r2SCAN+rVV10 gives S substituting for O near the interface of amorphous Al2O3 on single-layer MoS2 (3.6 Å into the amorphous Al2O3 from interface 1, at a site bonded to 3 Al) (remark: one site in one model; a metastable level in HSE06; includes a wider rearrangement of the stack; not converged with the cell's size; the same calculation in HSE06 missed its lab check) a +2/+1 transition energy above the valence-band top of single-layer MoS2 of 0.65 eV.
TASK predicts that an O vacancy near the interface of amorphous SiO2 on monolayer MoS2 (6.1 Å into the amorphous SiO2 from interface 1, at a site bonded to 2 Si) (remark: one site in one model; a metastable level in HSE06; the same calculation in HSE06 missed its lab check) has a +2/+1 transition energy above the valence-band top of single-layer MoS2 of 0.50 eV.